rev-vdW-DF2 on r2SCAN+rVV10 geometries gives one H2 molecule in vitreous Ta3N5 (energetically preferred site in one glass model, centered 2.31 Å from the nearest atom of the unperturbed network, closest approach H–N at 2.12 Å) (remark: not checked against measurements; a learned potential made the glass; for the intact gas, which may also react with the glass) a dissolution energy (referenced to the free gas, negative if favorable) of 0.35 eV.